DFT results

We ran r2SCAN+rVV10 on the rubidium lithium plutonium selenide Rb3LiPu2Se6 (C2/m, monoclinic) and found that its net moment is 0.7 μB/atom.
When the thallium uranium vanadium selenide Tl3U2VSe6 (C2/m, monoclinic) is calculated with r2SCAN+rVV10, the net moment is 0.7 μB/atom.
We ran r2SCAN+U on Fe2OF3 (Cm, monoclinic) and found that its net moment is 0.0 μB/atom.
We ran r²SCAN on the silver zinc fluoride AgZnF6 (P-31c, trigonal) and found that its net moment is 0.0 μB/atom.
When NiSn(BO3)2 (R-3, rhombohedral) is calculated with r2SCAN+U, the net moment is 0.2 μB/atom.
When the potassium plutonium titanium oxide KPuTiO5 (C2/c, monoclinic) is calculated with r²SCAN, the net moment is 0.4 μB/atom.
We ran r2SCAN+U on the chromium titanium oxide CrTiO3 (P1, triclinic) and found that its net moment is 0.0 μB/atom.
We ran r²SCAN on Li2TiOsO6 (R3) and found that its net moment is 0.0 μB/atom.
We ran r²SCAN on VMo2Ge (P42/mmc) and found that its net moment is 0.0 μB/atom.
We ran r²SCAN on intermetallic Mn2PdPt3 (Pmc21, orthorhombic) and found that its net moment is 0.0 μB/atom.
When rubidium tetrachloromanganate(II) (I4/mmm, tetragonal) is calculated with r2SCAN+U+rVV10, the net moment is 0.0 μB/atom.
When NpH3F9 (Cc, monoclinic) is calculated with r2SCAN+rVV10, the net moment is 0.1 μB/atom.